DFT results

r2SCAN on HSE06 geometries run on 4H-SiC, B_Si-Oᵢ complex, 4H polytype, charge 0, spin 1/2, on the hexagonal site of Si, about C1 symmetry, nucleus: C with 1 O at 1.44 Å and 3 Si at 1.86 to 1.88 Å, 3.62 Å from the atom with the most spin (remark: in a test radical the isotropic part was over 25% off the all-electron value) finished: isotropic ¹³C hyperfine coupling a = 14.5 MHz, axial ¹³C hyperfine coupling b (A∥ = a + 2b) = 3.64 MHz